Calculated properties

## Sc8C3OS3 in R-3m
DFT-r2SCAN results
reflectance (λ = 450 nm): 35 %
reflectance (λ = 550 nm): 34 %
reflectance (λ = 633 nm): 28 %
reflectance (λ = 650 nm): 28 %

## rhombohedral BaPt3 in R-3m, rhombohedral
DFT-r2SCAN results
small-sphere absorption in water over the 400–700 nm range: 18 μm²/μm³
small-sphere absorption in water over the 700–1350 nm range: 2.8 μm²/μm³

## orthorhombic YTi3Bi4 in Fmmm, orthorhombic
DFT-r2SCAN results
imaginary part of the interband dielectric function at 0.5 eV: 32
imaginary part of the interband dielectric function at 0.75 eV: 28
imaginary part of the interband dielectric function at 1 eV: 35
imaginary part of the interband dielectric function at 1.25 eV: 36
imaginary part of the interband dielectric function at 1.5 eV: 31
imaginary part of the interband dielectric function at 2 eV: 23

## trigonal SrYNi2P2 in P-3m1, trigonal
DFT-r2SCAN results
⟨q_Bader⟩(Sr): 1.37 e
⟨q_Bader⟩(Y): 1.80 e
⟨q_Bader⟩(Ni): -0.35 e
⟨q_Bader⟩(P): -1.23 e

## monoclinic Tl2(SH)Cl in P2_1/m, monoclinic
r²SCAN+rVV10 results
electron effective mass m_e* along the b direction: 0.31 m_e
effective mass of electrons at an angle of 22° to [101]: 0.32 m_e
effective mass of electrons at an angle of 5° to [10−1]: 0.40 m_e

## triclinic copper(II) tantalate (CuTa2O6) in P-1, triclinic
DFT-r2SCAN results
E_form: -2.51 eV atom⁻¹

## tetragonal calcium hexafluorophosphate (Ca(PF6)2) in P-4m2, tetragonal
r²SCAN+rVV10 results
ρ_calc: 2.88 g cm⁻³

## cubic Ni4Fe4PdS8 in F-43m, cubic
DFT-r2SCAN results
Fermi-level density of states: 0.36 per eV per atom

## monoclinic Y5ScP6 in C2/m, monoclinic
DFT-r2SCAN results
theoretical band gap E_g: 0.00 eV

## rhombohedral Mn2FeCr3O8 in R-3m, rhombohedral
r²SCAN+U results
net magnetic moment μ: 0.00 Bohr magnetons per atom
experimental value: MnFe0.5Cr1.5O4 (alloy, spinel, Fd-3m): saturation moment per atom 0.114 μB

## hexagonal La4MnOSe6 in P6_3mc, hexagonal
DFT-r2SCAN results
magnitude of the O quadrupole coupling constant: 0.537 MHz
frequency of the uppermost O NQR line: 0.161 MHz

## orthorhombic Ag2MgTeS4 in Imma, orthorhombic
DFT-r2SCAN results
K_0: 74 GPa

## monoclinic Sr3Ta2O8 in C2/c, monoclinic
DFT-r2SCAN results
minimum Ta–O interatomic distance: 1.88 Å
minimum Sr–O interatomic distance: 2.38 Å

## orthorhombic Cs3InAs2 in Ibam, orthorhombic
r²SCAN+rVV10 results
occupied As 4s band center relative to the valence band maximum: -9.38 eV
n(As 4p) per atom summed over filled states: 4.3
occupied As 4p band center relative to the valence band maximum: -1.07 eV

## Tl3GdBr6 in C2
r²SCAN+rVV10 results
opposite-spin valence band edge below the VBM: 0.06 eV
opposite-spin conduction band edge above the CBM: 0.51 eV

## tetragonal AgCd2GaTe4 in I-42m, tetragonal
GW (G0W0 from r²SCAN) results
theoretical minimum vertical gap between the valence and conduction bands: 1.63 eV
VBM quasiparticle weight Z: 0.77
Z(CBM): 0.79
theoretical energy gap including spin-orbit interaction: 1.43 eV
theoretical spin-orbit-corrected direct band-gap energy: 1.43 eV

## tetragonal CaAu2GaAl in P4/nmm, tetragonal
DFT-r2SCAN results
minimum Au–Ga interatomic distance: 2.53 Å
minimum Au–Al interatomic distance: 2.58 Å
minimum Ca–Ga interatomic distance: 3.30 Å

## ScRu2SiC in Cmcm
DFT-r2SCAN results
absorptive part ε_2 of the interband dielectric function averaged from 800 to 2500 nm: 31

## monoclinic ScZrFe2Si2C in Cm, monoclinic
DFT-r2SCAN results
K_0: 129 GPa

## cubic V3AlH3 in Pm-3n, cubic
DFT-r2SCAN results
mean atoms-in-molecules (AIM) basin volume for V: 11.2 Å^3
mean atoms-in-molecules (AIM) basin volume for Al: 14.3 Å^3
mean atoms-in-molecules (AIM) basin volume for H: 4.7 Å^3

## trigonal Ir2PdZn6 in P-31m, trigonal
DFT-r2SCAN results
imaginary part of the interband dielectric function at 0.5 eV: 74
imaginary part of the interband dielectric function at 0.75 eV: 39
imaginary part of the interband dielectric function at 1 eV: 37
imaginary part of the interband dielectric function at 1.25 eV: 32
imaginary part of the interband dielectric function at 1.5 eV: 17
imaginary part of the interband dielectric function at 2 eV: 12

## Tl2MnNpTe4 in P2/m
r²SCAN+rVV10 results
magnetisation μ_0M: 0.36 T
DOS spin polarization at E_F: 89 %

## tetragonal Li2Ag2TiS4 in I-42m, tetragonal
DFT-r2SCAN results
E_form: -1.07 eV atom⁻¹

## CsInS2 in C2/c
r²SCAN+rVV10 results
electron DOS mass m_de: 0.32 m_e
effective conduction band density of states (300 K): 4.4e+18 per cm³
CB1–CB2 separation: 0.45 eV
hole effective mass: 1.8 m_e
hole DOS effective mass: 8.4 m_e
valence band effective density of states N_v at 300 K: 6.1e+20 per cm³

## cubic Ba4InNb3O12 in Im-3m, cubic
DFT-r2SCAN results
real part of the relative permittivity at 633 nm: 2.9
imaginary dielectric function ε_2(633 nm): 0.13

## rhombohedral barium monofluoride (BaF) in R-3m, rhombohedral
DFT-r2SCAN results
imaginary part of the interband dielectric function at 3 eV: 1.0
imaginary part of the interband dielectric function at 5 eV: 0.61

## Sr2ZnGa3 in Fmmm
DFT-r2SCAN results
E_form: -0.50 eV atom⁻¹

## monoclinic ZnGa6Al in C2/m, monoclinic
DFT-r2SCAN results
free-carrier plasma frequency: 8.84 eV
root mean square (RMS) electron velocity on the Fermi surface: 12.6 ×10⁵ m/s
electrical resistivity times electron MFP: 8.46 ×10⁻¹⁶ Ω m²
ħω_p,min: 6.88 eV
largest intraband plasma frequency: 10.00 eV
ρλ along the most favorable axis: 6.90 ×10⁻¹⁶ Ω m²

## orthorhombic YAg6Al6 in Immm, orthorhombic
DFT-r2SCAN results
free-carrier plasma frequency: 5.10 eV
root mean square (RMS) electron velocity on the Fermi surface: 8.75 ×10⁵ m/s
electrical resistivity times electron MFP: 17.0 ×10⁻¹⁶ Ω m²
ħω_p,min: 4.62 eV
largest intraband plasma frequency: 5.91 eV
ρλ along the most favorable axis: 13.1 ×10⁻¹⁶ Ω m²

## tetragonal MgZr2Pt9 in P4/mmm, tetragonal
DFT-r2SCAN results
Fermi-level density of states: 0.54 per eV per atom

## NiCrF6 in R-3
r²SCAN+U results
in-plane (ab) electron effective mass: 16 m_e
electron effective mass along the c axis: 17 m_e

## tetragonal Sr3BiTe4 in I4/mmm, tetragonal
r²SCAN+rVV10 results
imaginary part of the interband dielectric function at 0.5 eV: 0.43
imaginary part of the interband dielectric function at 0.75 eV: 0.15
imaginary part of the interband dielectric function at 1 eV: 0.10
imaginary part of the interband dielectric function at 1.25 eV: 0.06
imaginary part of the interband dielectric function at 1.5 eV: 0.05
imaginary part of the interband dielectric function at 2 eV: 0.02